Calculated properties

DFT (PBEsol) predicts that AgRu5MoW (#38) ((001) in-plane biaxial strain of +2.4%, no out-of-plane cell relaxation) has a strain energy Es of 33.22 meV atom⁻¹ and an average of the two in-plane principal stresses (tension taken as positive) of 15.04 GPa. MACE-MPA-0 (machine-learned potential) gives GaAlHgNi3 (#47) (-1% (001) biaxial strain) a strain energy Es of 0.972 meV atom⁻¹ and an average of the two in-plane principal stresses (tension taken as positive) of -1.165 GPa. PET-MAD-S 1.6+D3(BJ) (machine-learned potential) predicts that In3PAsSb (Pm) (-3.6% uniaxial strain along [100]) has a strain energy Es of 7.751 meV atom⁻¹ and a stress along the uniaxial loading direction (positive for tension) of -2.349 GPa. SevenNet-0 (machine-learned potential) predicts that Cr6Fe7 (#166) (+1% (0001) biaxial strain) has a strain energy Es of 2.328 meV atom⁻¹ and an average of the two in-plane principal stresses (tension taken as positive) of 3.204 GPa. r2SCAN meta-GGA predicts that In3Al4AsBi6 (#160) (uniaxial strain ε = +0.8% along [0001]) has a strain energy Es of 0.491 meV atom⁻¹ and a stress along the uniaxial loading direction (positive for tension) of 0.597 GPa. PET-OMAD-S (machine-learned potential) predicts that Sc5Sb4Se (#87) (+1.5% uniaxial deformation along [100], cell otherwise fixed) has a strain energy Es of 2.371 meV atom⁻¹ and a stress along the uniaxial loading direction (positive for tension) of 2.098 GPa. PET-OMat-S (machine-learned potential) gives Pd3CuSr2P4 (#115) (-1.5% (001) biaxial strain) a strain energy Es of 3.160 meV atom⁻¹ and an average of the two in-plane principal stresses (tension taken as positive) of -1.848 GPa. DFT (PBEsol) gives Cu4AgAl5 (P4/mmm) (-2.4% uniaxial strain along [110]) (remark: doubtful: the k-mesh, or the interpolation on it, may be too coarse) a strain energy Es of 2.945 meV atom⁻¹ and a stress along the uniaxial loading direction (positive for tension) of -2.451 GPa. DFT (PBEsol) predicts that rocksalt ZnO (uniaxial strain ε = -1.5% along [001]) has a strain energy Es of 1.182 meV atom⁻¹ and a stress along the uniaxial loading direction (positive for tension) of -2.318 GPa. AM05 predicts that chalcopyrite SnCdAs2 (#122) (-1.5% (001) biaxial strain) has a strain energy Es of 3.148 meV atom⁻¹ and an average of the two in-plane principal stresses (tension taken as positive) of -1.045 GPa. PET-MAD-S 1.6 (machine-learned potential) gives Cu3RuNi (#44) (shear strain of +2.25% between the [010] and [100] directions) a strain energy Es of 2.092 meV atom⁻¹ and a shear stress component of 2.579 GPa. PET-MAD-S 1.6 (machine-learned potential) gives V2Ni4Ge5 (#72) (uniaxial strain ε = +2% along [100]) a strain energy Es of 2.650 meV atom⁻¹ and a stress along the uniaxial loading direction (positive for tension) of 3.077 GPa.